Calculated properties

CaIrPN [P4/nmm] / DFT-r2SCAN / optical absorption per unit volume of a small spherical particle in water between 400 and 700 nm 8.2 μm²/μm³ / optical absorption per unit volume of a small spherical particle in water between 700 and 1350 nm 7.4 μm²/μm³
PtSbSe4 [C2/m] / r²SCAN+rVV10 / density of states at the Fermi level 0.58 per eV per atom
praseodymium nickel germanide (Pr₃Ni₄Ge₄) [Immm] / DFT-r2SCAN / ρλ figure of merit along the worst transport axis 25.2 ×10⁻¹⁶ Ω m²
FeGeO₃ clinopyroxene / r²SCAN+U / logarithmic derivative of the magnetic moment with respect to volume 0.02 / bulk modulus of elasticity 119 GPa [experimental value: FeGeO3 (phase not stated): bulk modulus 90 GPa]
strontium palladium silicide (Sr₃Pd₂Si₄) [C2/m] / DFT-r2SCAN / ⟨q_Bader⟩(Sr) 1.40 e / ⟨q_Bader⟩(Pd) -1.22 e / ⟨q_Bader⟩(Si) -0.44 e
cesium gold selenide (Cs₃AuSe₂) [R3̄c] / r²SCAN+rVV10 / energy above the convex hull 0.0 meV per atom / cohesive energy per atom 3.05 eV per atom / mass density 4.84 g/cm^3 / energy of formation including the spin-orbit interaction -1.118 eV per atom
LaPuCd₂Sb₂O₂ [P4mm] / DFT-r2SCAN / lanthanum 5d occupation number per atom 1.4 / lanthanum 5d band centre (filled states only, valence band top at zero) -4.39 eV / lanthanum 4f occupation number per atom 0.2 / lanthanum 4f band centre (filled states only, valence band top at zero) -3.34 eV / plutonium 6d occupation number per atom 1.5 / plutonium 6d band centre (filled states only, valence band top at zero) -4.69 eV
Sc7Sn [Fm-3m] / DFT-r2SCAN / Sc 3d partial density of states at the Fermi level per eV per Sc atom 0.73 / Sn 5s partial density of states at the Fermi level per eV per Sn atom 0.002 / Sn 5p partial density of states at the Fermi level per eV per Sn atom 0.11
molybdenum selenide (Mo₁₅Se₁₉) [P6₃/m] / DFT-r2SCAN / formation energy per atom -0.58 eV per atom
intermetallic Ca₃PtBi₂ [Pnma] / r²SCAN+rVV10 / platinum 5d occupation number per atom 9.4 / barycentre of the filled part of the Pt 5d band referenced to the Fermi energy -3.13 eV / bismuth 6s occupation number per atom 1.8 / barycentre of the filled part of the Bi 6s band referenced to the Fermi energy -11.07 eV / bismuth 6p occupation number per atom 4.6 / barycentre of the filled part of the Bi 6p band referenced to the Fermi energy -2.43 eV
intermetallic V₂WRu₉ [R3m] / DFT-r2SCAN / shear modulus of elasticity 139 GPa / elastic modulus (E) 361 GPa / Poisson ratio (ν) 0.30 / mass density 12.1 g/cm^3 / bulk modulus of elasticity 302 GPa / A_U 0.13
francium lithium plutonium bromide (Fr₂LiPuBr₆) [Fm3̄m] / r²SCAN+U / electric field gradient V_zz at Fr -0.044 ×10²¹ V/m² / η_Q(Fr) 0.00 / electric field gradient V_zz at Li -0.015 ×10²¹ V/m² / η_Q(Li) 0.00 / modulus of the lithium nuclear quadrupole coupling e²Qq/h 0.014 MHz / frequency of the uppermost Li NQR line 0.007 MHz